We ran rev-vdW-DF2 on Ca2SCl2 in P-3m1, No. 164 and found that its formation energy per atom is -2.5 eV atom⁻¹.

We ran optB88-vdW on K2InGaS4 in I-4 (remark: doubtful: it includes the strain energy of another functional's geometry) and found that its formation energy per atom is -1.1 eV atom⁻¹.

We ran r2SCAN on Ca3Ta2O8 in R-3m, No. 166 and found that its formation energy per atom is -3.2 eV atom⁻¹.

We ran LAK on AuSbSe2 in R-3m, No. 166 and found that its formation energy per atom is 0.0 eV atom⁻¹.

When CuAu2Zn in P4mm, No. 99 is calculated with PBEsol, the formation energy per atom is -0.1 eV atom⁻¹.

We ran TM on Mo2Ge in P-31m, No. 162 and found that its formation energy per atom is 0.4 eV atom⁻¹.

We ran PBEsol on La3NOSeS in Cm, No. 8 and found that its formation energy per atom is -2.4 eV atom⁻¹.

We ran PBEsol+SOC on LaPt2Cu2 in P4/mmm, No. 123 (remark: doubtful: it includes the strain energy of another functional's geometry) and found that its formation energy per atom is -0.5 eV atom⁻¹.

When MgBiSbF8 in Cm, No. 8 is calculated with vdW-DF2, the formation energy per atom is -3.0 eV atom⁻¹.

When V3IrRh2 in C2/m is calculated with PET-OMat-S (machine-learned potential), the formation energy per atom is -0.4 eV atom⁻¹.

We ran BEEF-vdW on Fe6MnPdB4 in Amm2, No. 38 and found that its formation energy per atom is -0.2 eV atom⁻¹.

We ran r2SCAN on Au4Zn3 in I4/mmm and found that its formation energy per atom is -0.2 eV atom⁻¹.

We ran HSE06 on Na5Ge2 in R-3m, No. 166 and found that its formation energy per atom is 0.0 eV atom⁻¹.

When NaLiIn2O4 in I-4, No. 82 is calculated with r2SCAN, the formation energy per atom is -1.8 eV atom⁻¹.

We ran r2SCAN on HfVTi2N4 in Pmm2 and found that its formation energy per atom is -1.6 eV atom⁻¹.

When ZnMgPtSb in F-43m is calculated with PET-OMAD-S (machine-learned potential), the formation energy per atom is -0.2 eV atom⁻¹.

We ran HSE06 on ZrAuCu in I4mm, No. 107 (remark: doubtful: it includes the strain energy of another functional's geometry) and found that its formation energy per atom is -0.4 eV atom⁻¹.

When AgCuHgSiS4 in I-4, No. 82 is calculated with TM, the formation energy per atom is -0.3 eV atom⁻¹.

We ran PBEsol on BaCa2LaNi in P4/mmm, No. 123 and found that its formation energy per atom is -0.1 eV atom⁻¹.

We ran SCAN on Ti3W3Si4 in Amm2, No. 38 (remark: doubtful: it includes the strain energy of another functional's geometry) and found that its formation energy per atom is -0.5 eV atom⁻¹.

When Mg2MoO5 in Cmcm, No. 63 is calculated with HSE06, the formation energy per atom is -2.3 eV atom⁻¹.

When Pt2NiGa in P4/mmm is calculated with SCAN+rVV10 (remark: doubtful: it includes the strain energy of another functional's geometry), the formation energy per atom is -0.5 eV atom⁻¹.

We ran PBEsol on GaSi3C3N in Pm and found that its formation energy per atom is -0.4 eV atom⁻¹.

When BaCa3CdTe5 in Cm, No. 8 is calculated with rev-vdW-DF2 (remark: doubtful: it includes the strain energy of another functional's geometry), the formation energy per atom is -1.4 eV atom⁻¹.

We ran r2SCAN+D3(BJ) on HfSn3O8 in P2/m, No. 10 and found that its formation energy per atom is -2.4 eV atom⁻¹.

When CsKLi2Sn2S4 in Cm is calculated with HSE06, the formation energy per atom is -1.0 eV atom⁻¹.

When Zr4IrGa in I422, No. 97 is calculated with PBEsol, the formation energy per atom is -0.6 eV atom⁻¹.

We ran OFR2 on Ba3LaC4 in I4/mmm, No. 139 (remark: doubtful: it includes the strain energy of another functional's geometry) and found that its formation energy per atom is 0.9 eV atom⁻¹.

When Y3Sc2AlN6 in C2/m is calculated with LDA (remark: doubtful: it includes the strain energy of another functional's geometry), the formation energy per atom is -2.0 eV atom⁻¹.

When Ir4As4TeSe3 in R3, No. 146 is calculated with vdW-DF2, the formation energy per atom is -0.4 eV atom⁻¹.

We ran WC on MgIn2SiO6 in R-3, No. 148 and found that its formation energy per atom is -2.3 eV atom⁻¹.

When Sc4RhPd3 in P4/mmm is calculated with HSE06 (remark: doubtful: it includes the strain energy of another functional's geometry), the formation energy per atom is -1.1 eV atom⁻¹.